When Sr2Pd4SnBi3 [P-4m2, #115] is calculated with r2SCAN+rVV10, the ΔEf is -0.65 eV/atom.
We ran r²SCAN on Pd9Cu2Sb [P4/mmm] and found that its D(EF) is 0.78 per eV per atom.